Compound, Space group, Method, Result
Na3BiO4, I4/mmm, r²SCAN, median photon energy of the optical transitions 5.286 eV
tetragonal Ga₅Sc₃N₈, "I4̄m2, no. 119", DD-RSH-CAM, median photon energy of the optical transitions 7.714 eV
Mg3BeGe4P8, C2, HSE, median photon energy of the optical transitions 5.417 eV; excess enthalpy over a mechanical mixture of I4̄2d MgGeP₂ and I4̄2d BeGeP₂ 42.07 meV atom⁻¹
orthorhombic SnBi₂O₅, "Cmc2₁, no. 36", r²SCAN, median photon energy of the optical transitions 6.886 eV